| Compound | Theory | Nearest-neighbor Pd distance at the saddle point of the minimum-barrier hop [Å] | z_TS − z_top(clean) for the lowest-barrier hop [Å] | q_Bader at the saddle point of the easiest hop [e] | Magnitude of the adatom's Hirshfeld magnetic moment (spin only) at the easiest hop's transition state [μ_B] |
|---|---|---|---|---|---|
| indium adatom on palladium (100) | DFT-PBEsol | 2.58 | 2.16 | 0.53 | 0.00 |